DFT results

α-alumina [R3̄c], defect pair of substitutional Hf on the Al site and an O self-interstitial (Hf_Al–Oᵢ), charge 0, spin 1/2, about C1 symmetry, nucleus: O with 3 Al at 1.84 to 1.98 Å and 1 O at 1.88 Å, with the most spin
functional: DD-PBE0 on HSE06 geometries
remark: this charge is never the stable one
¹⁷O hyperfine coupling (A_xx + A_yy + A_zz)/3: -66.8 MHz
¹⁷O anisotropic HFCC A_aniso (A∥ = A_iso + 2A_aniso): -94.8 MHz
¹⁷O quadrupole coupling constant: -6.83 MHz
spin density integrated over the atom's Voronoi cell: 0.541 electrons

HfZrO4 [Pc], F on O's site next to Ti on Hf's site, polar orthorhombic phase, Hf and Zr in alternate (001) planes, charge +2, spin 1/2, on the O site with 1 Hf and 2 Zr at a mean 2.11 Å, about C1 symmetry, nucleus: O with 2 Hf at 2.02 to 2.20 Å and 1 Zr at 2.15 Å, 4.99 Å from the atom with the most spin
functional: PBEsol on HSE06 geometries
¹⁷O hyperfine coupling (A_xx + A_yy + A_zz)/3: -2.44 MHz
¹⁷O anisotropic HFCC A_aniso (A∥ = A_iso + 2A_aniso): -4.73 MHz
¹⁷O quadrupole coupling constant: 1.44 MHz
spin density integrated over the atom's Voronoi cell: 0.029 electrons

monoclinic zirconia, defect pair of substitutional Ge on the Zr site and substitutional N on the O site (Ge_Zr–N_O), charge 0, spin 1/2, on the O site with 3 Zr at a mean 2.09 Å, about C1 symmetry, nucleus: O with 1 Ge at 1.86 Å and 2 Zr at 2.07 to 2.18 Å, 2.73 Å from the atom with the most spin
functional: HSE
remark: this charge is never the stable one
¹⁷O hyperfine coupling (A_xx + A_yy + A_zz)/3: -5.75 MHz
¹⁷O anisotropic HFCC A_aniso (A∥ = A_iso + 2A_aniso): -3.05 MHz
¹⁷O quadrupole coupling constant: -4.03 MHz
asymmetry parameter of the electric-field-gradient (EFG) tensor: 0.28
spin density integrated over the atom's Voronoi cell: 0.016 electrons
site-projected net spin of s character (PAW sphere): 0.001 electrons

HfO2 [Pca21], F on O's site next to Sc on Hf's site, charge +1, spin 1/2, on the O site with 3 Hf at a mean 2.10 Å, about C1 symmetry, nucleus: O with 2 Hf at 2.14 to 2.24 Å and 1 Sc at 2.27 Å, with the most spin
functional: HSE
remark: a lower, rearranged state exists; the electron may be partly the host's own
¹⁷O hyperfine coupling (A_xx + A_yy + A_zz)/3: -47.8 MHz
¹⁷O anisotropic HFCC A_aniso (A∥ = A_iso + 2A_aniso): -121 MHz
¹⁷O quadrupole coupling constant: -13.6 MHz
asymmetry parameter of the electric-field-gradient (EFG) tensor: 0.07
spin density integrated over the atom's Voronoi cell: 0.803 electrons
site-projected net spin of s character (PAW sphere): 0.012 electrons

quartz (silica) [P3₂21], defect pair of substitutional As on the Si site and substitutional Sn on the Si site (As_Si–Sn_Si), charge 0, spin 1/2, about C1 symmetry, nucleus: O with 1 Si at 1.62 Å and 1 As at 1.79 Å, 1.79 Å from the atom with the most spin
functional: PBEsol on HSE06 geometries
remark: this charge is never the stable one
¹⁷O hyperfine coupling (A_xx + A_yy + A_zz)/3: -136 MHz
¹⁷O anisotropic HFCC A_aniso (A∥ = A_iso + 2A_aniso): -30.9 MHz
¹⁷O quadrupole coupling constant: -6.11 MHz
spin density integrated over the atom's Voronoi cell: 0.190 electrons

monoclinic gallium oxide, defect pair of substitutional Ca on the Ga site and substitutional Fe on the Ga site (Ca_Ga–Fe_Ga), charge -1, spin 5/2, on the Ga site with 6 O at a mean 2.00 Å and the Ga site with 6 O at a mean 2.00 Å, about C1 symmetry, nucleus: O with 3 Ga at 1.85 to 2.11 Å and 1 Fe at 2.08 Å, 2.08 Å from the atom with the most spin
functional: PBEsol on HSE06 geometries
¹⁷O hyperfine coupling (A_xx + A_yy + A_zz)/3: -9.89 MHz
¹⁷O anisotropic HFCC A_aniso (A∥ = A_iso + 2A_aniso): -3.06 MHz
¹⁷O quadrupole coupling constant: -2.82 MHz
spin density integrated over the atom's Voronoi cell: 0.097 electrons